compound, space group, method, remark, result
tetragonal PtCaSi3, I4mm, r2SCAN meta-GGA, -, imaginary part of the interband dielectric function at 3 eV 16; imaginary part of the interband dielectric function at 5 eV 8.3
Sb3O2F5, P2/c, r2SCAN+rVV10 shifted to the HSE06 gap, -, "E_onset (direct absorption, α = 1/μm) 5.21 eV; calculated offset of the absorption onset above the band gap 0.31 eV; E_onset (direct absorption, α = 10/μm) 5.58 eV; optical absorption coefficient for vertical transitions at a wavelength of 589 nm 0.00 per μm; maximum theoretical PV efficiency for a 0.5-micrometer-thick absorber (direct absorption only) 0.0 %"
trigonal InZn6La2, P-3m1, r2SCAN meta-GGA, -, ⟨V_Bader⟩(La) 23.6 Å³; ⟨V_Bader⟩(Zn) 18.5 Å³; ⟨V_Bader⟩(In) 25.5 Å³
trigonal Pt9Ca3SiB2, P-3m1, r2SCAN meta-GGA, -, enthalpy of formation -0.8 eV/atom
RbLiZrBr6, P-31c, r2SCAN+rVV10 shifted to the HSE06 gap, -, long-wavelength refractive index 1.83; ε∞ 3.36; refractive index n (λ = 589 nm) 1.90; long-wavelength birefringence 0.009; birefringence at a wavelength of 589 nm 0.013; Abbe number (νd) 18
Sc4Cu2AgAl, R-3m, r2SCAN meta-GGA, "metallic, and in good metals electrons carry most of the heat", Pugh ratio (K/G) 2.31; longitudinal sound velocity 5.32 km s⁻¹; shear-wave speed cs 2.79 km s⁻¹; Debye sound velocity vD 3.12 km s⁻¹; Debye temperature (ΘD) 352 K; minimum lattice thermal conductivity 0.87 W/mK
orthorhombic VAlO3, Pnma, r2SCAN+U, -, shear modulus 133 GPa; Young's modulus (Y) 338 GPa; Poisson's ratio 0.27; calculated density 4.71 g/cm^3; bulk modulus −V(∂P/∂V) 240 GPa; universal elastic anisotropy index 0.11
monoclinic CuNa2KF6, P2_1/c, HSE06 hybrid DFT, -, calculated VBM–CBM gap 4.2 eV
orthorhombic Pt5Fe2Ge, Pbam, r2SCAN meta-GGA, -, PDOS(EF) of iron 3d orbitals per eV per atom of Fe 1.03; PDOS(EF) of platinum 5d orbitals per eV per atom of Pt 0.32; PDOS(EF) of germanium 4s orbitals per eV per atom of Ge 0.077; PDOS(EF) of germanium 4p orbitals per eV per atom of Ge 0.17
monoclinic PaAc2Cs2Se6, C2/m, r2SCAN+rVV10 shifted to the HSE06 gap, -, "long-wavelength refractive index 2.07; ε∞ 4.30; refractive index n (λ = 589 nm) 2.17; long-wavelength birefringence 0.121; birefringence at a wavelength of 589 nm 0.166; E_onset (direct absorption, α = 1/μm) 2.37 eV"
cubic GaRuFeV, F-43m, r2SCAN meta-GGA, -, imaginary part of the interband dielectric function at 3 eV 26; imaginary part of the interband dielectric function at 5 eV 9.4
cubic HgBaNaAs, F-43m, r2SCAN+rVV10, -, nearest-neighbour Ba–As distance 3.34 angstrom; nearest-neighbour Na–Hg distance 3.34 angstrom
tetragonal PtRu4Sc5, P4/mmm, r2SCAN meta-GGA, -, nearest-neighbour Sc–Ru distance 2.72 angstrom; nearest-neighbour Sc–Pt distance 2.83 angstrom
monoclinic Sc4PNS2, P2/m, r2SCAN meta-GGA, -, enthalpy of formation -2.0 eV/atom
hexagonal IrNbP, P-62m, r2SCAN meta-GGA, -, ⟨V_Bader⟩(Nb) 12.8 Å³; ⟨V_Bader⟩(Ir) 17.1 Å³; ⟨V_Bader⟩(P) 13.6 Å³
cubic NpLuBa2O6, Fm-3m, r2SCAN meta-GGA, -, nearest-neighbour Np–O distance 2.13 angstrom; nearest-neighbour Lu–O distance 2.19 angstrom; nearest-neighbour Ba–O distance 3.06 angstrom